formula  space group  theory  volume [Å³ per atom]
TiNb2  P63/mmc  rMS-RPBEl  18.5